Computed values

- otherwise H-covered Si(001) with a (2×1) reconstruction, reaction SiH2Cl2(g) → SiH2Cl* + Cl* (dissociative adsorption; SiH2Cl goes to the Ge atom and Cl to the Si atom) at the two atoms of one dimer (bare Si and bare Ge), 2.36 nm² surface cell: r²SCAN+rVV10 (remark: this method missed its lab check on barriers) ΔE‡ (from the adsorbed state) 0.12 eV, apparent barrier referenced to separated reactants -0.31 eV, reverse barrier 1.79 eV, overall energy barrier (largest rise from any state to a later one) 0.12 eV
- inward H diffusion at Ru(10-10), H coverage 1.4 atoms/nm², from the most stable subsurface site up to 2.15 Å deep to the most stable site at 2.15–4.3 Å depth, tunneling neglected: RPBE + harmonic transition-state theory on rescaled rev-vdW-DF2 geometries and vibrations decimal logarithm of the rate constant k in reciprocal seconds at 200 °C 6.2, decimal logarithm of the rate constant k in reciprocal seconds at 300 °C 7.4, decimal logarithm of the rate constant k in reciprocal seconds at 400 °C 8.2
- gas-phase dissociative ionization e⁻ + Ni(OMe)2 → Ni(OMe)⁺ + OCH3 + 2 e⁻: CCSD(T)//ωB97X-D3(BJ) (remark: not checked against measurements) thermochemical threshold at 0 K 11.76 eV
- amorphous oxide with a metal composition of In:Ga:Zn = 1:3:6, O atom (bonded to 1 Ga and 2 Zn at 1.83 to 1.96 Å), no defects, quench #1: r2SCAN (remark: such values missed their lab check; a learned potential made the glass) ¹⁷O quadrupole coupling C_Q (eQV_zz/h) 5.63 MHz, quadrupolar asymmetry parameter η_Q 0.30
- gaseous C2F2, name: difluoroacetylene: PBE0-D3(BJ)//ωB97X-D3(BJ) (remark: not checked against measurements) E(neutral) − E(anion) at the anion's equilibrium geometry 2.20 eV
- α-Al2O3, F_O-F_O complex, charge 0, atom: Al with 4 O at 1.86 to 2.06 Å and 1 F at 2.41 Å, 2.4 Å from the defect: PBEsol ΔSCF on r²SCAN geometries (remark: such values missed their lab check, which had only other elements) Al 2p BE shift vs. pristine crystal -1.40 eV
- Be5Hf [#191], relaxed using the r2SCAN functional: LAK + Boltzmann transport with a constant mean free path (remark: not checked against measurements) orbital magnetoresistance with the field perpendicular to the current (three-axis average, field × mean free path = 100 T nm) 1.6 %, orbital magnetoresistance with the field perpendicular to the current (three-axis average, field × mean free path = 1000 T nm) 65 %, orbital Δρ/ρ (B ∥ I, three-axis average, Bℓ = 100 T nm) 0.48 %, orbital Δρ/ρ (B ∥ I, three-axis average, Bℓ = 1000 T nm) 7.3 %
- amorphous InGaZnO4 of low density (5.24 g/cm³), Zn atom (bonded to 4 O; 2.37 Å from the defect) at interstitial H (charge -1; as a hydroxyl; nearest metals Zn at 2.4 Å, Zn at 2.4 Å, Ga at 2.7 Å, In at 3.0 Å and Zn at 3.4 Å): r2SCAN (remark: such values missed their lab check; a learned potential made the glass; metals trap two of the electrons, and in HSE06 such forms are almost never as stable as charge +1; includes a lasting rearrangement of the glass) ⁶⁷Zn quadrupole coupling C_Q (eQV_zz/h) 14.1 MHz, quadrupolar asymmetry parameter η_Q 0.21
- polar orthorhombic (Pca21) ZrO2 with Y on 6.25% of the cation sites and compensating vacancies on 1.56% of the O sites, in-plane lattice fixed to the polar phase's (001) plane at -2% biaxial strain, most stable orientation of this phase, one Zr30Y2O63 special quasirandom structure: LDA (remark: not checked against measurements) computed E_gap (counting any defect levels) 3.3 eV
- zinc-blende aluminium arsenide [F$\bar{4}$3m, #216], Br atom occupying an As lattice site: r²SCAN with HSE06 band edges E_ZPL (hole capture, initial charge +1) 1.58 eV, E_rel (h⁺ capture at q = +1) 0.49 eV, mean phonon energy ħω for hole capture at q = +1 27 meV, lower bound on the Huang–Rhys factor S for hole capture in charge state +1 18.1, classical NMP hole-capture barrier (initial charge state +1) 0.62 eV, full width at half maximum of the emission band at room temperature for hole capture at charge +1 0.39 eV
- an antiparallel bilayer of HfSe2 on GaSe in AbbA AcB stacking, sites lettered from the bottom, anions in capitals, strained to a common lattice: optB86b-vdW (remark: not checked against measurements) electrostatic potential jump from the vacuum below to the vacuum above -112.7 mV
- Cu [#225], vacancy-mediated Ni diffusion, substitutional on the Cu site, paired with V_Cu: optB86b-vdW on r²SCAN geometries (remark: the same calculation in r2SCAN missed its lab check on differences between solutes) E_a for diffusion, equilibrium c_v 2.20 eV, activation energy for diffusion with a frozen-in vacancy concentration 1.06 eV
- gas-phase dissociative ionization e⁻ + Te(NH2)(NEtMe) → Te(NEtMe)⁺ + NH2 + 2 e⁻: B2GP-PLYP-D3(BJ)//ωB97X-D3(BJ) (remark: not checked against measurements; a ground state's spin is unsure) thermochemical threshold at 0 K 9.45 eV
- third transition state in the aqueous cleavage of the Si-O bond of SiH2(OSiH3)-OSiH3 (a cluster model of hydrogen silsesquioxane) by H3PO4, 3 further explicit waters, etchant at 1 mol/L, associative path; at this point: Si-O breaks: B3LYP-D4/C-PCM r(Si–O_leaving) 2.364 Å, magnitude of the imaginary frequency ν‡ 44 cm-1
- amorphous oxide with a metal composition of In:Ga:Zn = 10:1:1, O atom (bonded to 3 In; 3.72 Å from the defect) at interstitial H (charge -1; as H on metal; nearest metals In at 1.8 Å, In at 1.8 Å, In at 3.2 Å, In at 3.3 Å and In at 3.5 Å): r2SCAN (remark: not checked against measurements; a learned potential made the glass; usually not the lowest form at this charge; includes a lasting rearrangement of the glass; without the cell's charged background, about 0.2 eV higher per unit of positive charge; with the core hole its sign may differ) initial-state contribution to the O 1s binding energy shift from the average over O atoms in the defect-free film -0.27 eV, initial-state O 1s core-level binding energy shift relative to the same atom in the defect-free structure -0.23 eV
- aqueous-phase Si–O bond scission in the SiO2 cluster model SiF3-OSiH3 by HO2⁻ without O–O cleavage in the anion, explicit solvation by 3 further H2O, 1 mol dm⁻³ etchant, associative mechanism as an alternative to the lowest route found: r²SCAN-D4/SMD//B3LYP-D4 (remark: this method missed its lab check; rough, as a constrained structure stands in for a saddle) Gibbs free energy barrier at 25 °C (largest rise from the reactants or any preceding minimum) 50.1 kJ/mol
- S at the Σ5 (210)[001] symmetric tilt grain boundary in bcc Mo, solute in place of Mo, solute density per area 1.13 nm⁻²: PBEsol + Landauer transport (remark: the same calculation in r2SCAN missed its lab check on pure metals' clean boundaries; may not be converged) solute-induced increase in specific grain boundary resistance 0.002 fΩ m², RA product 0.909 fΩ m², R̄ 53.3 %, G/A (Landauer) 0.5855 ×10¹⁵ S/m²
- HfO2 (tetragonal, P42/nmc) with [Zr] = 50% of cation sites and the dopants filling consecutive cation planes normal to the FE-phase a axis one by one, fully relaxed Hf16Zr16O64 supercell: LDA shortest cell edge in the pseudocubic setting 5.017 Å, median of the three pseudocubic lattice parameters 5.017 Å, longest cell edge in the pseudocubic setting 5.107 Å
- gas-phase dissociative electron attachment e⁻ + CF3C≡CH → CF3 + C2H⁻, parent molecule: 3,3,3-trifluoropropyne: PBE0-D3(BJ)//ωB97X-D3(BJ) (remark: not checked against measurements) thermochemical threshold at 0 K 2.37 eV
- P21/c monoclinic phase of ZrO2 with Pb dopants at 3.12% of cation sites and charge-neutralizing O vacancies at 1.56% of sites, stress-free, Zr31PbO63 SQS supercell, one configuration: HSE06 on r²SCAN+rVV10 geometries (remark: not checked against measurements) computed E_gap (counting any defect levels) 4.0 eV
- CO adsorbed on Co/Si-terminated CoSi(100), surface cell area 1.17 nm²: RPBE//rev-vdW-DF2 (remark: not checked against measurements) ΔE_ads per adsorbate (mean, 11.9 nm^-2, negative = exothermic) -0.51 eV
- the reaction Nb(CH3O)5(g) + 2 SiH3N(CH3)2(g) → NbSi2(s) + 2 CH3NCH2(g) + 5 CO(g) + 23/2 H2(g): r²SCAN+rVV10//rev-vdW-DF2 (remark: this method missed its lab check, putting depositions too far uphill) electronic reaction energy ΔE_r 13.63 eV, ΔG at 200 °C with each gas at 1 bar 1.90 eV, ΔG at 300 °C with each gas at 1 bar -0.07 eV, ΔG at 400 °C with each gas at 1 bar -2.04 eV
- the reaction Rh(acac)(cod)* → Rh(cod)* + acac* on Rh(111), acac: acetylacetonate, cod: 1,5-cyclooctadiene: rev-vdW-DF2 (remark: this method puts whole depositions too far uphill) energy of reaction with all species adsorbed separately 0.01 eV
- neutral Zr atom interacting with a neutral I atom in vacuum, spin-polarized (unrestricted), lowest state found: scalar-relativistic r²SCAN expectation value of the total spin-squared operator S² at r = 2.4 Å 3.76
- neutral Cd atom interacting with a neutral Os atom in vacuum, energetically lowest electronic state obtained: scalar-relativistic r²SCAN ΔE from the lowest to the next-lowest electronic configuration found at R = 1.8 Å 0.31 eV, ΔE from the lowest to the next-lowest electronic configuration found at R = 2 Å 0.18 eV, ΔE from the lowest to the next-lowest electronic configuration found at R = 2.2 Å 0.21 eV, ΔE from the lowest to the next-lowest electronic configuration found at R = 2.4 Å 0.13 eV, ΔE from the lowest to the next-lowest electronic configuration found at R = 2.6 Å 0.05 eV
- gas-phase dissociative electron attachment e⁻ + ReO2(NMe2) → ReO(NMe2) + O⁻: CCSD(T)//ωB97X-D3(BJ) (remark: not checked against measurements; some of this molecule's thresholds have a large triples correction) thermochemical threshold at 0 K 5.97 eV
- IrAl3 [#194]: r²SCAN + Boltzmann transport with electron-phonon scattering (remark: this method missed its lab check) phonon-limited electrical resistivity along a at 295 K 23.7 micro-ohm cm, phonon-limited electrical resistivity along c at 295 K 31.4 micro-ohm cm, resistivity due to phonon scattering at T = 295 K (1/σ_avg, with σ averaged over directions) 25.8 micro-ohm cm, λ_mfp at 295 K, from ρλ/ρ_e-ph 11.8 nm
- neutral H atom interacting with a neutral Rh atom in vacuum, lowest-lying state found, central collision (b = 0), energy in the centre-of-mass frame: scalar-relativistic r²SCAN (remark: not checked against measurements) apsis of the collision at 1000 eV 0.1904 Å, apsis of the collision at 3000 eV 0.1021 Å
- polar orthorhombic (Pca21) HfO2 with Al on 3.12% of the cation sites and F on 1.56% of the anion sites, at zero stress, single quasirandom Hf31AlO63F supercell without domain walls, tensor axes: 1 long axis, 3 along P (P = 0 in fluorite): r²SCAN+rVV10 e33 (clamped-ion) 0.59 C/m², internal-strain contribution to the piezoelectric constant e33 -2.01 C/m², clamped-ion C33 454 GPa
- atomic Cl adsorbed on bare RuO2(110), coverage 0.85 per nm²: r²SCAN+rVV10 (remark: the slab's magnetism is unchecked; the slab's magnetism is probably much exaggerated) closest bonding distance of adsorbate Cl to surface Ru 2.27 Å
- product complex of the gas-phase reaction Si(CH3)3(NHSi(CH3)3) + Si(OH)(NH2)3 → Si(CH3)3(OSi(NH2)3) + Si(CH3)3(NH2), singlet; second reactant: a molecular model of a silanol on nitride; surface modeled: silicon nitride: ωB97X-D3(BJ) molar entropy at 298 K and 1 bar referenced to the isolated reactants -183.3 J/(mol K), q_Hirshfeld (first reactant fragment) 0.08 e
- neutral Sr atom interacting with a neutral Hf atom in vacuum, lowest-lying state found, measured from the free-atom dissociation limit: scalar-relativistic r²SCAN (remark: not checked against measurements) pair potential V(r) at r = 0.35 Å 9277.3 eV, pair potential V(r) at r = 0.4 Å 6349.1 eV, pair potential V(r) at r = 0.45 Å 4478.1 eV, pair potential V(r) at r = 0.5 Å 3200.7 eV, pair potential V(r) at r = 0.6 Å 1671.7 eV, pair potential V(r) at r = 0.7 Å 942.6 eV